crystal & space group & case & method & result & measured \\
\hline
CdIBr & R3m & - & HSE06 hybrid DFT & theoretical energy band gap 3.19 eV & - \\
NiSe₆I₂ & P1̄ & - & LAK & theoretical difference between the direct and fundamental band gaps (LAK) 0.04 eV & - \\
MoSBr & F4̄3m & - & r²SCAN+D4 & theoretical Eg^dir 1.12 eV & - \\
Ti₂PTe₂ & P3̄m1 & - & rev-vdW-DF2 & heat of formation -0.94 eV per atom & - \\
PbRh₂La₂ & P4/mbm & - & r2SCAN meta-GGA & ρ 9.67 g/cm3; E_coh per atom 5.09 eV per atom; total DOS at the Fermi energy 0.56 per eV per atom & - \\
Mn₂MgGe & Cmcm & - & r2SCAN meta-GGA & degree of spin polarisation of a current flowing in the best direction 19 %; maximum altermagnetic spin splitting 1.27 eV; avg. altermagnetic splitting ΔE_avg 0.358 eV; energy of the lowest non-altermagnetic order relative to the lowest altermagnetic order 85.1 meV per magnetic atom & - \\
Rh₆CrV & P6̄m2 & - & r2SCAN meta-GGA & heat of formation -0.28 eV per atom & - \\
FeCuSiO₄ & Fdd2 & - & r²SCAN+rVV10 & conduction band edge spin splitting 0.00 eV & - \\
NbTeBr₃ & P2/c & - & HSE06 hybrid DFT & theoretical Eg^dir 1.67 eV; theoretical fundamental gap including spin–orbit effects 1.54 eV & - \\
BiAg₂TeI₃ & Amm2 & - & r²SCAN+rVV10 & net spin moment 0.00 μ_B/atom & - \\
W3Mo2Cl15 & C2/m & - & r²SCAN+U+rVV10 & largest atomic magnetic moment 2.14 μ_B; saturation magnetisation μ_0M_s 0.00 T & - \\
TlInSnS4 & P2/m & - & r²SCAN+rVV10 & ρ 5.07 g/cm3; energy relative to competing phases 3 meV per atom; E_coh per atom 3.60 eV per atom & - \\
BaMn2S3 & Cmcm & - & r2SCAN meta-GGA & largest atomic magnetic moment 3.77 μ_B; saturation magnetisation μ_0M_s 0.00 T; min(E_non-FM) − EFM -450 meV per magnetic atom & - \\
Pb₃Sc₅C & P6₃/mcm & - & DFT (PBE) & net spin moment 0.00 μ_B/atom & - \\
NiNbB₂ & Pnma & no spin & r2SCAN meta-GGA & mean atomic volume 9.6 Å^3/atom & - \\
BaPtSb & P-6m2 & - & r2SCAN meta-GGA & ρ 8.42 g/cm3; energy relative to competing phases -64 meV per atom; E_coh per atom 4.50 eV per atom; total DOS at the Fermi energy 0.62 per eV per atom & - \\
TlBeF4 & P-3 & - & r2SCAN meta-GGA & net spin moment 0.00 μ_B/atom & - \\
GaCoRh₂ & Fm3̄m & - & DFT (PBE) & mean atomic volume 13.4 Å^3/atom & - \\
Ga₂CoSr₂O₇ & P4̄2₁m & - & r2SCAN meta-GGA & largest atomic magnetic moment 2.99 μ_B; saturation magnetisation μ_0M_s 0.00 T; min(E_non-FM) − EFM -33 meV per magnetic atom & - \\
HfPbO₃ & R3c & gap: HSE06, wavelength: 589, thickness: 500 & r²SCAN with independent particles and HSE06's gap, at 589 nm & refractive index n at 589 nm (below the direct band gap) 2.36; birefringence Δn at 589 nm for a photon energy below the direct gap 0.022 & - \\
Al₄IrRh₃ & I4/mmm & - & r2SCAN meta-GGA & net spin moment 0.00 μ_B/atom & - \\
AlSc₃ & P6₃/mmc & - & DFT (PBE) & mean atomic volume 21.8 Å^3/atom & - \\
MnTcO4 & P2/c & - & r2SCAN meta-GGA & heat of formation -1.83 eV per atom & - \\
M'-TaYO₄ & - & - & r2SCAN meta-GGA & ρ 7.53 g/cm3; energy relative to competing phases -67 meV per atom; E_coh per atom 7.47 eV per atom & TaYO4 (M' monoclinic, P2/c): density 7.55 g/cm³ (lightly doped phosphor) \\